Computed values

* Si, (Au(Si) + Feᵢ) complex: HSE06 hybrid DFT (+1/0) defect level above the top of the valence band 0.43 eV, (+1/0) defect level below the bottom of the conduction band 0.71 eV, (0/-1) defect level above the top of the valence band 0.77 eV, (0/-1) defect level below the bottom of the conduction band 0.37 eV
* Zn₄SeS₃ (R3m), Hᵢ center: HSE06 hybrid DFT (+1/-1) defect level above the top of the valence band 1.78 eV, (+1/-1) defect level below the bottom of the conduction band 0.94 eV
* Mg₄HgS₅ (R3m), N(S) center, site 3a at 0 0 0.15: r2SCAN with HSE06 band edges (remark: further charges may be stable) (0/-1) defect level above the top of the valence band 0.38 eV, (0/-1) defect level below the bottom of the conduction band 1.90 eV
* 3R-WSe₂ (R3m), V(W) center: r2SCAN+rVV10 with HSE06 band edges (remark: further charges may be stable) (+1/0) defect level above the top of the valence band 0.03 eV, (+1/0) defect level below the bottom of the conduction band 1.51 eV, (0/-1) defect level above the top of the valence band 0.50 eV, (0/-1) defect level below the bottom of the conduction band 1.04 eV, (-1/-2) defect level above the top of the valence band 0.89 eV, (-1/-2) defect level below the bottom of the conduction band 0.65 eV
* InGaZnO4 (P2/m), Al on Ga's site next to a vacancy of Ga, an ordered alloy: HSE06 hybrid DFT (remark: Al_Ga–v_Ga can rearrange into a lower defect) (-2/-3) defect level above the top of the valence band 1.67 eV, (-2/-3) defect level below the bottom of the conduction band 1.32 eV
* monoclinic ZrO₂ (P2₁/c), (Ga(Zr) + N(O)) complex: r2SCAN meta-GGA (remark: Ga_Zr–N_O(+6) may not be converged) (+6/+4) defect level above the top of the valence band -0.44 eV
* CsSbH₂Cl₈ (P1̄), Hᵢ center: DD-RSH-CAM (+1/0) defect level above the top of the valence band 3.82 eV, (+1/0) defect level below the bottom of the conduction band 1.67 eV, (0/-1) defect level above the top of the valence band 4.38 eV, (0/-1) defect level below the bottom of the conduction band 1.11 eV
* Ag₂Ta₄O₁₁ (R3̄c), V(O) center, site 36f at 0.03 0.28 0.53: r2SCAN with HSE06 band edges (remark: further charges may be stable) (+2/0) defect level above the top of the valence band 2.76 eV, (+2/0) defect level below the bottom of the conduction band 1.37 eV
* Sr₄CaO₅ (I4/m), Cl(O) center, site 2b at 0 0 0.5: r2SCAN with HSE06 band edges (remark: further charges may be stable) (+1/0) defect level above the top of the valence band 4.87 eV, (+1/0) defect level below the bottom of the conduction band 0.02 eV
* MgZn7Se8 (F-43m), Li on Zn's site, site 4b at 0.5 0.5 0.5: r2SCAN with HSE06 band edges (0/-1) defect level above the top of the valence band 0.13 eV, (0/-1) defect level below the bottom of the conduction band 2.36 eV
* anatase (TiO₂), (Al(Ti) + V(O)) complex: r2SCAN meta-GGA (+2/+1) defect level above the top of the valence band -0.06 eV
* Al6C3N2 (R-3m), Si on N's site: HSE06 hybrid DFT (0/-1) defect level above the top of the valence band 0.16 eV, (0/-1) defect level below the bottom of the conduction band 0.25 eV
* Na₂CuH₃ (Cmce), Na(Cu) center: HSE06 hybrid DFT (+2/0) defect level above the top of the valence band 0.51 eV, (+2/0) defect level below the bottom of the conduction band 3.13 eV, (0/-1) defect level above the top of the valence band 3.53 eV, (0/-1) defect level below the bottom of the conduction band 0.11 eV
* SrMgGe (Pnma), Al on Mg's site: DD-RSH-CAM (remark: further charges may be stable) (+1/0) defect level above the top of the valence band 0.30 eV, (+1/0) defect level below the bottom of the conduction band 0.00 eV
* Y₂Te₃ (R3̄m), F(Te) center, site 6c at 0 0 0.22: DD-RSH-CAM (remark: further charges may be stable) (+1/0) defect level above the top of the valence band 1.63 eV, (+1/0) defect level below the bottom of the conduction band 0.04 eV
* rock-salt MgS (Fm3̄m), N(S) center: r2SCAN with HSE06 band edges (0/-1) defect level above the top of the valence band 0.85 eV, (0/-1) defect level below the bottom of the conduction band 2.95 eV
* BiMg2O2(PO4) (Pnma), Sn on Bi's site: HSE06 hybrid DFT (+1/0) defect level above the top of the valence band 1.79 eV, (+1/0) defect level below the bottom of the conduction band 3.29 eV, (0/-1) defect level above the top of the valence band 2.56 eV, (0/-1) defect level below the bottom of the conduction band 2.52 eV
* Ca₂(Se₂O₅)(SeO₃) (P1̄), Cl(O) center, site 2i at 0.25 0.07 0.96: HSE06 hybrid DFT (+1/0) defect level above the top of the valence band 2.42 eV, (+1/0) defect level below the bottom of the conduction band 2.51 eV, (0/-1) defect level above the top of the valence band 3.02 eV, (0/-1) defect level below the bottom of the conduction band 1.90 eV
* Na₁₄Mg₂Te₉ (P3̄), Naᵢ center: HSE06 hybrid DFT (+1/0) defect level above the top of the valence band 2.95 eV, (+1/0) defect level below the bottom of the conduction band 0.08 eV
* SrCa₂BiN (P4/mmm), V(Bi) center: r2SCAN+rVV10 with HSE06 band edges (remark: further charges may be stable) (+1/0) defect level above the top of the valence band 0.82 eV, (+1/0) defect level below the bottom of the conduction band 0.01 eV
* HgBeSe₂ (Pna2₁), Hg(Se) center, site 4a at 0.11 0.15 0.6: r2SCAN with HSE06 band edges (0/-1) defect level above the top of the valence band 1.90 eV, (0/-1) defect level below the bottom of the conduction band 0.01 eV
* BaGa₂Se₄ (Cccm), V(Ba) center: r2SCAN+rVV10 with HSE06 band edges (remark: further charges may be stable) (-1/-2) defect level above the top of the valence band 0.89 eV, (-1/-2) defect level below the bottom of the conduction band 1.92 eV
* delafossite CuGaO₂ (R3̄m), Cl(O) center: r2SCAN with HSE06 band edges (+1/0) defect level above the top of the valence band 2.38 eV, (+1/0) defect level below the bottom of the conduction band 0.07 eV
* cubic Zr₃N₄, S(N) center: HSE06 hybrid DFT (+1/0) defect level above the top of the valence band 1.56 eV, (+1/0) defect level below the bottom of the conduction band 0.00 eV
* Sr₂MgGe₂O₇ (P4̄2₁m), Sb(Ge) center: HSE06 hybrid DFT (+1/0) defect level above the top of the valence band 3.59 eV, (+1/0) defect level below the bottom of the conduction band 1.90 eV, (0/-1) defect level above the top of the valence band 3.97 eV, (0/-1) defect level below the bottom of the conduction band 1.52 eV
* SrCaO₂ (I4₁/amd), Cl(O) center: HSE06 hybrid DFT (remark: further charges may be stable) (+1/0) defect level above the top of the valence band 5.00 eV, (+1/0) defect level below the bottom of the conduction band 0.02 eV
* olivine-type Mg₂SiSe₄, V(Mg) center, site 4c at 0.23 0.25 0.49: r2SCAN with HSE06 band edges (remark: further charges may be stable) (+2/0) defect level above the top of the valence band 0.27 eV, (+2/0) defect level below the bottom of the conduction band 2.80 eV, (-1/-2) defect level above the top of the valence band 1.09 eV, (-1/-2) defect level below the bottom of the conduction band 1.98 eV
* T2-MgAl₂C₂, V(C) center: r2SCAN with HSE06 band edges (-1/-2) defect level above the top of the valence band 2.35 eV, (-1/-2) defect level below the bottom of the conduction band 0.15 eV
* ZnBe₃Te₄ (P4̄3m), Li(Zn) center: r2SCAN with HSE06 band edges (0/-1) defect level above the top of the valence band 0.12 eV, (0/-1) defect level below the bottom of the conduction band 2.59 eV
* monoclinic ZnAs₂, V(As) center, site 4e at 0.39 0.58 0.72: HSE06 hybrid DFT (remark: further charges may be stable) (+1/0) defect level above the top of the valence band 0.42 eV, (+1/0) defect level below the bottom of the conduction band 0.49 eV
* rhombohedral SbI3 (R-3), interstitial Sb: HSE06 hybrid DFT (remark: further charges may be stable) (+3/-1) defect level above the top of the valence band 1.26 eV, (+3/-1) defect level below the bottom of the conduction band 1.35 eV
* C₆H₄CsNO₃ (P2₁/c), V(N) center: HSE06 hybrid DFT (+1/0) defect level above the top of the valence band 1.31 eV, (+1/0) defect level below the bottom of the conduction band 2.47 eV, (0/-1) defect level above the top of the valence band 2.82 eV, (0/-1) defect level below the bottom of the conduction band 0.96 eV